Q: What does r2SCAN+D3(BJ)+SOC give for Ba2Sr2InGa3Al4 in I4mm (remark: doubtful: it includes the strain energy of another functional's geometry)?
A: The formation energy is -0.44 eV/atom.

Task: estimate the PBEsol result for Ta4Cr3 in P6/mmm (uniaxially strained by +1.2% along [0001]).
Answer: lowest optical phonon at the zone centre (negative if imaginary) 111.4 cm⁻¹

Task: estimate the r²SCAN result for NiIr7 in Fm-3m.
Answer: lattice constant a 7.633 Å, density 20.97 g/cm³ and mean distance to the nearest neighbour 2.699 Å

Task: estimate the OFR2 result for VRhCo4 in F-43m (remark: doubtful).
Answer: net magnetic moment 0.94 μB/atom

Task: estimate the PBEsol result for InAl2P3 in I-4m2 (+1% uniaxial strain along [001]).
Answer: volume 22.0 Å³/atom

Task: estimate the HSE12 result for Cu3Sn in I4/mmm (remark: without LO-TO splitting).
Answer: highest zone-center phonon frequency 195 cm-1

Q: What does PBEsol give for CuZn2AlTe4 in I-42m?
A: The bulk modulus is 54 GPa.

Q: What does HISS give for Ba4C3F in Pm-3m (with the lattice vectors of Ba4O3F)?
A: The calculated band gap is 0.00 eV.

Task: estimate the r²SCAN result for Mo2Ru3 in I4/mmm.
Answer: resistivity times mean free path, ρλ (along c) 11.14 10⁻¹⁶ Ω m²

Task: estimate the HSE06 result for LiRuF6 in R-3.
Answer: lowest optical phonon at the zone centre (negative if imaginary) 53.69 cm⁻¹

Task: estimate the SevenNet-0 (machine-learned potential) result for Zr2AuCd in P4mm.
Answer: formation energy -0.30 eV/atom

Task: estimate the HSE06 result for SrMg2Sn2 in I4/mmm.
Answer: volume 28.2 Å³/atom

Q: What does HSE06+BSE give for SbScO3 in R3m?
A: The refractive index at 589 nm with excitons is 2.273.

Q: What does PET-OMat-S (machine-learned potential) give for Ca4Pd4ZnHg in C2/m?
A: The bulk modulus is 60 GPa.

Q: What does r²SCAN give for CoSnSi in P21/m?
A: The bulk modulus is 116 GPa.

Q: What does r2SCAN+D3(BJ) give for Ti2Al in Cmcm?
A: The volume is 16.1 Å³/atom.